DFT results

Calculations on SrCaPdAg [No. 216] with r²SCAN yield an ωp of 5.15 eV, a vF,rms of 6.92 ×10⁵ m/s and an interconnect figure of merit ρλ of 14.6 ×10⁻¹⁶ Ω m².

With r²SCAN, we obtain for MgAl [No. 63] an ωp of 8.35 eV, a vF,rms of 11.9 ×10⁵ m/s, an interconnect figure of merit ρλ of 8.93 ×10⁻¹⁶ Ω m², a smallest intraband plasma frequency of 7.98 eV, a largest intraband plasma frequency of 8.75 eV and a product of resistivity and electron mean free path along the most favourable axis of 7.85 ×10⁻¹⁶ Ω m².

Calculations on Sb2F13 [No. 2] with r2SCAN+rVV10 yield an ωp of 0.48 eV, a vF,rms of 0.48 ×10⁵ m/s, an interconnect figure of merit ρλ of 113 ×10⁻¹⁶ Ω m², a smallest intraband plasma frequency of 0.21 eV, a largest intraband plasma frequency of 0.62 eV and a product of resistivity and electron mean free path along the most favourable axis of 71.5 ×10⁻¹⁶ Ω m².

Calculations on La3AsN [No. 12] with r2SCAN+rVV10 yield an ωp of 1.53 eV, a vF,rms of 2.34 ×10⁵ m/s, an interconnect figure of merit ρλ of 53.7 ×10⁻¹⁶ Ω m², a smallest intraband plasma frequency of 1.15 eV, a largest intraband plasma frequency of 1.70 eV and a product of resistivity and electron mean free path along the most favourable axis of 43.5 ×10⁻¹⁶ Ω m².

With r²SCAN, we obtain for LaPd4Si2 [No. 136] an ωp of 3.45 eV, a vF,rms of 3.86 ×10⁵ m/s, an interconnect figure of merit ρλ of 18.8 ×10⁻¹⁶ Ω m², a smallest intraband plasma frequency of 2.94 eV, a largest intraband plasma frequency of 4.29 eV and a product of resistivity and electron mean free path along the most favourable axis of 13.9 ×10⁻¹⁶ Ω m².

With r²SCAN, we obtain for Ni7As [No. 225] an ωp of 4.30 eV, a vF,rms of 2.87 ×10⁵ m/s, an interconnect figure of merit ρλ of 9.12 ×10⁻¹⁶ Ω m² and a transport spin polarization of 29 %.

With r²SCAN, we obtain for Nb3Rh [Pm-3n] an ωp of 3.78 eV, a vF,rms of 4.14 ×10⁵ m/s and an interconnect figure of merit ρλ of 15.0 ×10⁻¹⁶ Ω m².

With r²SCAN, we obtain for BaCa2PdO5 [Immm] an ωp of 0.51 eV, a vF,rms of 1.84 ×10⁵ m/s, an interconnect figure of merit ρλ of 442 ×10⁻¹⁶ Ω m², a smallest intraband plasma frequency of 0.18 eV, a largest intraband plasma frequency of 0.82 eV and a product of resistivity and electron mean free path along the most favourable axis of 194 ×10⁻¹⁶ Ω m².

With r2SCAN+U+rVV10, we obtain for NaAg2CuCl5 [No. 36] an ωp of 0.52 eV, a vF,rms of 0.94 ×10⁵ m/s, an interconnect figure of merit ρλ of 199 ×10⁻¹⁶ Ω m², a smallest intraband plasma frequency of 0.10 eV, a largest intraband plasma frequency of 0.86 eV and a product of resistivity and electron mean free path along the most favourable axis of 80.5 ×10⁻¹⁶ Ω m².

Calculations on YTiC2 [No. 194] with r²SCAN yield an ωp of 3.76 eV, a vF,rms of 4.59 ×10⁵ m/s, an interconnect figure of merit ρλ of 16.4 ×10⁻¹⁶ Ω m², a smallest intraband plasma frequency of 3.34 eV, a largest intraband plasma frequency of 4.49 eV and a product of resistivity and electron mean free path along the most favourable axis of 11.3 ×10⁻¹⁶ Ω m².

With r²SCAN, we obtain for Sr2Pd4CuSb3 [No. 115] an ωp of 4.22 eV, a vF,rms of 5.78 ×10⁵ m/s, an interconnect figure of merit ρλ of 16.8 ×10⁻¹⁶ Ω m², a smallest intraband plasma frequency of 3.49 eV, a largest intraband plasma frequency of 4.55 eV and a product of resistivity and electron mean free path along the most favourable axis of 14.2 ×10⁻¹⁶ Ω m².

Calculations on Mg2Rh2AgZn5 [No. 127] with r²SCAN yield an ωp of 3.82 eV, a vF,rms of 5.51 ×10⁵ m/s, an interconnect figure of merit ρλ of 21.6 ×10⁻¹⁶ Ω m², a smallest intraband plasma frequency of 3.23 eV, a largest intraband plasma frequency of 4.78 eV and a product of resistivity and electron mean free path along the most favourable axis of 14.8 ×10⁻¹⁶ Ω m².